Computed values

HSE06 hybrid DFT run on θ-Al2O3 (C2/m, monoclinic), Hf_Al–V_Al center, charge -1, spin 1/2, on the Al site with 4 O at a mean 1.77 Å and the Al site with 6 O at a mean 1.93 Å, about Cs symmetry, nucleus: Al with 6 O at 1.84 to 2.05 Å, 1.89 Å from the atom with the most spin, mean of 2 alike (remark: the isotropic part lacks core polarization) finished: aluminum-27 A-tensor principal value closest to zero = -22.0 MHz, intermediate-magnitude principal component of A(²⁷Al) = -25.5 MHz, aluminum-27 A-tensor principal value with the largest magnitude = -25.7 MHz
a mean-field microkinetic model on r2SCAN+rVV10//rev-vdW-DF2 (worse than guessing on published processes) run on thermal ALD of ScSi on Sc/Si-terminated ScSi(010) (axes c < a < b) from Sc(N(CH3)2)3, then SiCl4, then H2, doses: 10 Pa for 2 s then 100 Pa for 10 s then 100 Pa for 10 s, with 5 s purges (remark: this model missed its lab check; the model has no silicide that is richer in Si; growth from the precursor alone may be false; the model has no sink for the precursor's carbon, so any that stays limits growth; some by-products' volatility is assumed; saturation is unsure, as dense layers rebuild the surface; no growth of ScSi, with solid ScCl3 favoured; that may be false, as this functional puts deposition too far uphill) finished: net areal density of Sc atoms added per cycle at 100 °C = 0.00 atoms/nm²
LAK on r2SCAN geometries run on amorphous In-Ga-Zn oxide (In:Ga:Zn = 2:1:3), Zn atom (bonded to 4 O at 1.97 to 2.11 Å), defect-free, quenched sample 3 (remark: such values missed their lab check; a learned potential made the glass) finished: ⁶⁷Zn quadrupolar coupling constant C_Q = 22.6 MHz
r2SCAN+rVV10 run on shorted MIM capacitor with a monoclinic (P21/c) HfO2(001) dielectric and Ru(0001) electrodes, 8 cation planes thick, clamped to the polar phase's lattice, twofold axis a along the polar phase's long axis, hcp Ru strained to fit the film, abrupt single-domain model, at the wider of its two interfaces (remark: not checked against measurements; the electrode is strained by up to 6.4%) finished: distance along the interface normal from the film's last cations to the 1st electrode layer = 2.81 Å, rumpling of the electrode's first atomic plane = 0.25 Å, net Bader charge on the half of the electrode adjacent to the interface = 0.50 e/nm², average net charge on the film's outermost oxygen atoms from Bader analysis = -1.23 e, maximum height of the film's O atoms above its outermost cation plane = 1.07 Å
HSE06 hybrid DFT run on periclase (MgO), Al_Mg–V_Mg center, ground-state structure at each charge state q (remark: not checked against measurements) finished: (0/1-) level relative to the valence band maximum = 0.73 eV, pressure dependence of the (0/-1) level above EV, d(ET − EV)/dP = 3 meV/GPa, d(EC − ET)/dp, 0/-1 level = 61 meV/GPa
rev-vdW-DF2 run on CH2C adsorbed on the Al/Rh-terminated (110) surface of RhAl precovered with Al at 15.8 nm⁻², supercell area of 1.01 nm² (remark: the surface itself rearranges) finished: nearest surface Al distance from adsorbate C = 1.98 Å, d_C–C of the adsorbed species = 1.54 Å, C–H bond length in the adsorbate = 1.10 Å
CCSD(T)//ωB97X-D3(BJ) run on the gas-phase dissociation Sn(NHMe)(NEtMe) → Sn(NEtMe) + NHMe (remark: not checked against measurements) finished: dissociation energy at 0 K = 2.95 eV
TASK run on Si vacancy near the SiO2/4H-SiC(11-20) interface, 4-fold C-coordinated site in 4H-SiC, 2.3 Å away from interface 1 (remark: one site in one model; the defect moves or rebonds away from this site; its rebonding leaves an atom further out short of a bond; a broken-symmetry spin state; the same calculation in HSE06 missed its lab check) finished: +1/0 trap level above the valence band edge of 4H-SiC = 1.69 eV